Task: estimate the HSE result for TaGa2Al3 in P-4m2.
Answer: bulk elastic modulus 104 GPa